Calculated properties

bare W(110) versus amorphous Si3N4 with 4.3 NH2 and 4.3 NH per nm², initial uptake of HfCl4 after the inhibitor HCOOH (100 Pa; a full layer wherever it stays), precursor at 10 Pa by transition-state theory on optB88-vdW//r2SCAN+rVV10 (no better than guessing on published processes) (remark: r2SCAN+rVV10 missed its lab check on sticking probabilities; first steps on ideal surfaces, not a film's selectivity; one patch of a glass that a learned potential made; the limits are for a further step that takes 1 s or no time; the slab has a lower form; this approach missed its lab check on selectivity; uptake on Si3N4 may be too high; uptake on W(110) may be too high) -> lower bound on the orders of magnitude by which uptake is faster on W(110) than on Si3N4 at 150 °C -7.2, lower bound on the orders of magnitude by which uptake is faster on W(110) than on Si3N4 at 250 °C -9.2, upper limit of the log10 uptake-rate ratio W(110)/Si3N4 at 150 °C 0.0, upper limit of the log10 uptake-rate ratio W(110)/Si3N4 at 250 °C 5.2